DFT results

Task: estimate the PBEsol on HSE06 geometries result for O-site F adjacent to a vacant O site in theta-alumina (charge 0, spin 1/2, on the O site with 3 Al at a mean 1.83 Å and the O site with 3 Al at a mean 1.79 Å, about C1 symmetry, nucleus: Al with 3 O at 1.78 to 1.84 Å and 1 Al at 2.46 Å, 2.46 Å from the atom with the most spin).
Answer: aluminum-27 nuclear quadrupole coupling eQV_zz/h 12.6 MHz and N↑ − N↓ in the atom's Voronoi cell 0.154 electrons

Task: estimate the HSE06 hybrid DFT result for Al-site Ca adjacent to Al-site Zn in aluminum nitride (AlN) (charge +1, spin 3/2, about Cs symmetry, nucleus: Al with 4 N at 1.85 to 1.95 Å, 1.95 Å from the atom with the most spin, mean of 2 alike) (remark: a state with opposed spins is lower; the ground state is unsure).
Answer: aluminum-27 nuclear quadrupole coupling eQV_zz/h 10.8 MHz, quadrupole asymmetry parameter 0.25, N↑ − N↓ in the atom's Voronoi cell -0.002 electrons, N_s↑ − N_s↓ in the atom's PAW sphere -0.002 electrons, integrated p spin density inside the atomic PAW sphere -0.005 electrons and d-orbital spin population in the atom's PAW sphere 0.003 electrons

Q: What does PBEsol on HSE06 geometries give for Al on Ge's site next to a vacancy of O in α-quartz GeO2 (P3121) (charge 0, spin 1/2, about C1 symmetry, nucleus: Al with 4 O at 1.69 to 1.97 Å, part of the defect, 4.35 Å from the atom with the most spin)?
A: The aluminum-27 nuclear quadrupole coupling eQV_zz/h is 16.6 MHz and the N↑ − N↓ in the atom's Voronoi cell is 0.002 electrons.

Task: estimate the HSE06 hybrid DFT result for Al on Hf's site next to La on Hf's site in HfZrO4 (Pc) (polar orthorhombic phase, Hf and Zr in alternate (001) planes, charge -1, spin 1/2, about C1 symmetry, nucleus: Al with 6 O at 1.88 to 2.02 Å, part of the defect, 1.88 Å from the atom with the most spin) (remark: this charge is never the stable one).
Answer: aluminum-27 nuclear quadrupole coupling eQV_zz/h -5.31 MHz, quadrupole asymmetry parameter 0.60, N↑ − N↓ in the atom's Voronoi cell -0.011 electrons, N_s↑ − N_s↓ in the atom's PAW sphere -0.003 electrons, integrated p spin density inside the atomic PAW sphere -0.005 electrons and d-orbital spin population in the atom's PAW sphere -0.001 electrons